PZT 50/50 (Pb2ZrTiO6) (P4/mmm) by PBEsol (remark: doubtful: the differences between the cells may be largely numerical noise or rounding) => hole mass (harmonic mean over directions) 1.642 m_e
theta-aluminum oxide, under biaxial strain of -3% in the (001) plane by PBE+D3 => hole mass (harmonic mean over directions) 4.103 m_e
In2GeSiO7 (Cm) by r2SCAN (remark: doubtful) => hole mass (harmonic mean over directions) 2.226 m_e
Sr3GeSe4 (Pm-3m) by revPBE => hole mass (harmonic mean over directions) 0.181 m_e, shear modulus (Hill average) 24.95 GPa, Young's modulus (Hill average) 61.90 GPa, elastic constant C11 89.32 GPa, elastic constant C12 14.94 GPa
GeSi3O8 (P2/m), on the lattice of SnSi3O8 by PW91 => hole mass (harmonic mean over directions) 1.375 m_e
RuLaCa2O6 (R-3) by r2SCAN (remark: not the ground state; doubtful) => hole mass (harmonic mean over directions) 2.571 m_e
Hg2CdS3 (Imm2) by RPBE (remark: doubtful: the gap is so narrow that the bands may be inverted) => hole mass (harmonic mean over directions) 0.091 m_e
SnZn2GeN4 (Pc), under biaxial strain of -1% in the (010) plane by PBE => hole mass (harmonic mean over directions) 0.287 m_e, energy relative to the unstrained cell 2.363 meV/atom, mean in-plane stress, positive in tension -2.822 GPa
Al3AsSb2 (I-4m2) by RPBE => hole mass (harmonic mean over directions) 0.204 m_e
MgSiAs2O8 (Amm2), uniaxially strained by +2% along [010] by PBEsol (remark: doubtful) => hole mass (harmonic mean over directions) 2.761 m_e
MoWS2Se2 (P3m1) by PBE+D3(BJ) => hole mass (harmonic mean over directions) 0.762 m_e
ordered Ba0.75Sr0.25Te (Pm-3m) by PBEsol => hole mass (harmonic mean over directions) 0.353 m_e
Y2ScInN4 (R3m) by r2SCAN => hole mass (harmonic mean over directions) 0.447 m_e
barium nitridoborate (Ba3B2N4) (P212121), under biaxial strain of +1.6% in the (001) plane by PBEsol (remark: doubtful) => hole mass (harmonic mean over directions) 4.549 m_e, energy relative to the unstrained cell 2.618 meV/atom
Ta2ScYO8 (P2) by PBEsol => hole mass (harmonic mean over directions) 1.832 m_e
RuOS (Pmn21) by PBE (remark: doubtful) => hole mass (harmonic mean over directions) 2.334 m_e
HfAl2SrO6 (I-42m) by PBEsol => hole mass (harmonic mean over directions) 0.964 m_e
Hf3GeO8 (Amm2) by PBEsol (remark: doubtful) => hole mass (harmonic mean over directions) 1.567 m_e
AlYSc2N4 (Cm) by LDA => hole mass (harmonic mean over directions) 0.471 m_e
GeSiN2O (Cm), uniaxially strained by +3% along [010] by PBE => hole mass (harmonic mean over directions) 2.342 m_e, uniaxial stress, positive in tension 6.439 GPa
Ga4ScYN6 (Cm), under biaxial strain of +0.8% in the (100) plane by r2SCAN => hole mass (harmonic mean over directions) 1.340 m_e, energy relative to the unstrained cell 1.068 meV/atom, mean in-plane stress, positive in tension 1.853 GPa
GaInAl2O6 (R3) by SCAN => hole mass (harmonic mean over directions) 1.716 m_e
tantala (Ta2O5) (Cmmm), under biaxial strain of +1% in the (001) plane by mBJ => hole mass (harmonic mean over directions) 2.708 m_e
SiCO4 (P4/nbm) by r2SCAN+rVV10 (remark: doubtful) => hole mass (harmonic mean over directions) 1.783 m_e